r2SCAN gives a Zn atom (bonded to 4 O; 3.40 Å from the defect) at interstitial H (charge -1; as H on metal; nearest metals Zn at 1.7 Å, Ga at 1.8 Å, Ga at 3.0 Å, Zn at 3.3 Å and Ga at 3.3 Å) in non-crystalline InGaZnO₄ formed by cooling at 3 kelvin per picosecond (remark: such values missed their lab check; a learned potential made the glass; usually not the lowest form at this charge; includes a lasting rearrangement of the glass) a ⁶⁷Zn NMR quadrupolar coupling parameter C_Q of 34.1 MHz and an EFG tensor asymmetry of 0.19.